Simulation summary

When the reaction N-H* + Co(iPr-amd)2 → N-Co(iPr-amd)* + HiPr-amd (first ligand exchange; iPr-amd = N,N'-diisopropylacetamidinato) on (0001) surface of β-Si3N4 covered by 6.0 NH2 and 6.0 NH per nm² (1.50 nm² cell) is calculated with r²SCAN+rVV10 (remark: not checked against measurements), the desorption energy of the gaseous product is 1.02 eV. We ran HSE06-D3(BJ)//r²SCAN+rVV10 with a CCSD(T) cluster correction on the etch step (*Si)(*SiF)2SiF + H2O(g) → (*Si)(*SiF)2Si(OH) + HF(g) (H2O replacing F) on Si(110) surface with each topmost Si atom bonded to one F atom (1.25 nm² cell) (remark: not checked against measurements; includes a rearrangement after desorption) and found that its desorption energy of the gaseous product is -0.33 eV. We ran r²SCAN+rVV10 on the etch step *OH + *OH → *O + H2O(g) (H2O forming from OH and a neighbouring OH; once the site has reacted with 2 HBr) on bare m-ZrO2(001) surface (1.07 nm² cell) (remark: not checked against measurements; the product is barely a minimum; the surface is metastable, as it has a lower form) and found that its desorption energy of the gaseous product is 1.29 eV. When the reaction O-Co(C5H5)* + HCOOH → O-Co(O2CH)* + CpH (co-reactant's ligand exchange; following O-H* + CoCp2 → O-Co(C5H5)* + CpH; the grafted Co is bonded to one O and one OH of the surface) on α-cristobalite SiO2(101) with 4.9 single silanols per nm² (1.63 nm² cell) is calculated with rev-vdW-DF2//r²SCAN+rVV10 (remark: not checked against measurements; the reference surface isn't in its lowest form), the desorption energy of the gaseous product is 0.58 eV. When the etch step (*N)(*O)2Si(NH2) + HF(g) + NH3(g) → (*N)(*O)SiF(NH2) + *OH + NH3(g) (HF breaking the Si-O back bond, with NH3 as the proton's relay) on amorphous Si2N2O with surface concentrations [NH2] = 1.7 nm⁻², [OH] = 3.4 nm⁻² and [NH] = 3.4 nm⁻² (at the Si that starts bonded to O at 1.63, O at 1.64, N at 1.71 and N at 1.72 Å, whose 1.63 Å bond breaks, 1.18 nm² cell) is calculated with r²SCAN+rVV10 (remark: not checked against measurements; a better way to the gas may need less; its edge-sharing tetrahedra may be unusually reactive; one patch of a glass that a learned potential made; one site of one small amorphous model; the surface is metastable, as it has a lower form), the desorption energy of the gaseous product is 0.87 eV. When the etch step (*Ge)GeBr3 → *GeBr + GeBr2(g) (GeBr2 leaving; once the site has reacted with 2 Br2) on Ge(100)-2×1 with the dangling bond of every dimer atom saturated by one Br (1.28 nm² cell) is calculated with RPBE//r²SCAN+rVV10 (remark: r2SCAN+rVV10 missed its lab check on desorption; includes the strain of a crowded layer; may include the relief of strain in an etched pit; other bonds change too), the desorption energy of the gaseous product is -0.12 eV. When the ligand transfer Cl* + HI → I* + HCl, which hands I to a top Mg atom (originally bonded to 5 Cl) on MgCl2(10-14) (1.56 nm² cell) is calculated with rev-vdW-DF2//r²SCAN+rVV10 (remark: not checked against measurements; includes a rearrangement after desorption), the desorption energy of the gaseous product is -0.17 eV. We ran rev-vdW-DF2//r²SCAN+rVV10 on the reaction OH* + H* → O* + H2(g) (elimination from an adsorbed fragment; the group's H leaves with the other site's H, and its O atom bonds to that site) at two neighbouring top atoms (Al-OH and Al-H) on otherwise H-covered AlN(0001) (H on three top atoms in four, 1.00 nm² cell) (remark: not checked against measurements; the surface rearranged as it relaxed) and found that its desorption energy of the gaseous product is 0.11 eV.